crystal, symmetry, system, method, remark, result
rhombohedral Al7P4Sb3, R3, under biaxial strain of -1% in the (11-20) plane, SG4, -, hole mass (harmonic mean over directions) 0.315 m_e
LiYbO2, R-3m, -, BEEF-vdW, -, elastic constant C13 29.99 GPa; elastic constant C33 124.1 GPa; elastic constant C44 27.24 GPa; Poisson's ratio (Hill average) 0.305; longitudinal speed of sound in a polycrystal 4.446 km/s; transverse speed of sound in a polycrystal 2.354 km/s
tetragonal Pb3SnSe4, I4/mmm, -, LAK, -, volume 31 Å³/atom
tetragonal BaCuZnGe2, I-4m2, -, HSE12, -, lowest optical phonon at the zone centre (negative if imaginary) 62.16 cm⁻¹
ZnAl2O4 spinel, Fd-3m, +3% shear strain between [001] and [110], HSE06 hybrid DFT, -, mean distance to the nearest neighbour 1.914 Å; shortest distance from Zn to its first shell of neighbours 1.943 Å; longest distance from Zn to its first shell of neighbours 1.965 Å
rhombohedral Mg2LuWO6, R3, -, r2SCAN meta-GGA, -, density of states within about 0.2 eV of the Fermi level 0.774 states/eV per atom
triclinic C4H5BrN2O, P-1, -, r²SCAN+D3(BJ), -, lattice constant a 6.233 Å; lattice constant b 7.052 Å; density 2.078 g/cm³; mean distance to the nearest neighbour 1.227 Å; shortest distance from H to its first shell of neighbours 1.008 Å; longest distance from H to its first shell of neighbours 1.093 Å
triclinic Sr10N4SeS3, P1, under biaxial strain of -2% in the (010) plane, HSE06 hybrid DFT, -, volume 25 Å³/atom
CuSiSbS, R3m, -, r2SCAN meta-GGA, -, volume 22 Å³/atom
tetragonal Ba2PdF6, I4/mmm, -, mBEEF, "doubtful: a missing or small moment may come from starting with too little spin, or none", density of states within about 0.2 eV of the Fermi level 0.158 states/eV per atom
rhombohedral Fe5Co2Ni, R3m, under biaxial strain of +2.4% in the (0001) plane, DFT (PBEsol), -, net magnetic moment 2.1 μB/atom
orthorhombic Mg3NiO4, Cmmm, -, N12-SX, doubtful, mean electron effective mass 1.89 m_e
tetragonal Ta2Ni3, P4/nmm, -, r2SCAN meta-GGA, -, volume 13 Å³/atom
LaLuV2O8, I-4m2, -, DFT (PBEsol), -, mean electron effective mass 1.16 m_e
Al2TaNbO8, Pnc2, at 12 GPa, DFT (PBEsol), -, volume 10 Å³/atom
triclinic ordered MgAs0.5P3.5, P1, -3% [001] uniaxial strain, HSE06 hybrid DFT, -, computed band gap 1.0 eV